DFT results

| compound | system | functional | remark | lowest formation energy plus long-range migration barrier (charge +2) [eV] |
|---|---|---|---|---|
| oxygen vacancy in low-density amorphous InGaZnO4 (5.53 g/cm³) | N = 168 atoms, sample 6, EF − E_CBM = 0, with respect to ½O2 | DD-PBE0 | a learned potential made the glass; not checked against measurements | 4.79 |